First-principles data

## Sc6FeCoAg4 (space group Amm2, no. 38)
SevenNet-0 (machine-learned potential) results
bulk modulus B_0: 73 GPa

## Ti3CoIr2Rh3Al3 (space group Imm2, no. 44)
PBEsol results
bulk modulus B_0: 224 GPa

## SrLaAg2Ge2 (space group P-3m1, no. 164)
PBEsol results
bulk modulus B_0: 59 GPa

## ScAuIn (space group P63/mmc, no. 194)
PBEsol results
bulk modulus B_0: 100 GPa

## Pd4Ag2Hg (space group Immm, no. 71)
r2SCAN results
bulk modulus B_0: 141 GPa

## ordered ZnGeSb0.5P1.5 (space group C2, no. 5)
r2SCAN results
bulk modulus B_0: 74 GPa

## ordered Ca2NBr0.5I0.5 (space group R-3m, no. 166)
PBEsol results
bulk modulus B_0: 58 GPa

## K4Si2AsP3 (space group Cm)
r2SCAN results
bulk modulus B_0: 26 GPa

## Sc2ZrGa2 (space group P4/mbm, no. 127)
PET-OMAD-S (machine-learned potential) results
bulk modulus B_0: 79 GPa

## ordered Sn0.5Si0.5O2 (space group P63, no. 173)
rigid-ion Morse (force field) results
remark: doubtful
bulk modulus B_0: 98 GPa

## FeRhPdZn (space group F-43m, no. 216)
MACE-MPA-0 (machine-learned potential) results
bulk modulus B_0: 183 GPa

## Cu4GaGe (space group Imma, no. 74)
PBEsol results
bulk modulus B_0: 136 GPa